{"compound": "monoclinic zirconium oxide", "space_group": "#14", "system": "nearest-neighbor C(O)–Y(Zr) pair, charge 0, spin 1/2, on the O site with 3 Zr at a mean 2.09 Å, about C1 symmetry, nucleus: Zr with 6 O at 2.09 to 2.31 Å and 1 C at 2.25 Å, 2.25 Å from the atom with the most spin", "method": "HSE06 hybrid DFT", "remark": "the isotropic part lacks core polarization", "b(⁹¹Zr) (axial hf coupling, A∥ = a + 2b) [MHz]": -1.33}